DFT results

Calculations on [Ge(C$_2$H$_4$NO$_2$)(OH)$_5$]²⁻ in aqueous solution (octahedral, singlet, ligand bound by 1 amine N; ligand, in any protonation state: glycinate) with ωB97M-V/SMD//B3LYP-D4 with no outer waters yield a Wiberg bond order of the Ge–N(amine) bond of 0.35, a smallest WBI between Ge and coordinated OH⁻ of 0.56 and a greatest Wiberg bond index from Ge to a hydroxido ligand of 0.59.